Simulation summary

According to r²SCAN, trigonal La3Rh4Bi2Sb2 (P-3m1, #164) has an EFG V_zz (Bi) of -18.9 ×10²¹ V/m², a η_Q(Bi) of 0.00, a modulus of the bismuth nuclear quadrupole coupling e²Qq/h of 193 MHz, a highest Bi NQR frequency of 32.2 MHz, an EFG V_zz (Sb) of 8.43 ×10²¹ V/m² and a η_Q(Sb) of 0.00.